Simulation summary

NaSrMgBiTe (P4/nmm) | HSE06 with spin-orbit coupling | excess of the least direct gap over the band gap by HSE06 with spin-orbit coupling 0.00 eV | narrowing of HSE06's band gap by spin-orbit coupling 0.56 eV
Cu6Mn5O4Ti13 (C2/m) | r²SCAN | density 6.12 g/cm³ | energy above competing phases 17 meV/atom | cohesive energy 4.92 eV/atom | states at Fermi level 0.59 per eV per atom
B4Be4Nb3Ta (Pmm2) | r²SCAN | volume 10 Å³ per atom
CTh (P-3m1) | PBEsol, harmonic | lowest optical phonon at Γ (negative if imaginary) by PBEsol 49 cm⁻¹ | highest phonon at Γ without the LO shift by PBEsol 494 cm⁻¹ | lowest phonon among the waves that double the cell (negative if imaginary) by PBEsol 23 cm⁻¹ | most imaginary phonon (negative, or 0 if there is none) by PBEsol 0 cm⁻¹ | top of the phonon spectrum by PBEsol 505 cm⁻¹ | mean phonon frequency by PBEsol 213 cm⁻¹
BBe3LiO5 (Pmn2_1) | r²SCAN | bulk modulus 205 GPa
Al2HfMn4Nb (P4/mmm) | r²SCAN | density 7.40 g/cm³ | energy above competing phases 50 meV/atom | cohesive energy 4.33 eV/atom | states at Fermi level 0.70 per eV per atom
Mn8AsSe7 (P-6m2) | GGA-PBEsol | density 6.56 g/cm³ | energy above competing phases 84 meV/atom | states at Fermi level 0.30 per eV per atom
GaHfO5Sc (C2/c) | r²SCAN | energy of formation -3.2 eV per atom
GeHf3O8 (I-42m) | r²SCAN | energy of formation -3.3 eV per atom
Ge2O6Tc (P-31m), (0001) surface | r²SCAN (remark: may be polar) | surface energy 2.7 J/m²
Li2Sc3AsS4 (R-3m) | the RPA on formation and cohesion (on r²SCAN's orbitals) (remark: from grey As) | formation energy by the RPA -1.90 eV per atom
GdV (C2/m) | r²SCAN (remark: the magnetic order is undecided) | net moment 4.0 μB per atom